Simulation summary

Ga2InB2P5 in R3m by HSE06 → calculated smallest direct gap 0.860 eV
AlGa3P3As in Pm, Sn dopant on an Al site, site fraction 1/4 by HSE06 → calculated widest DOS gap near the Fermi level E_F 1.756 eV, calculated ε(lowest unoccupied) − ε(highest occupied) 0.000 eV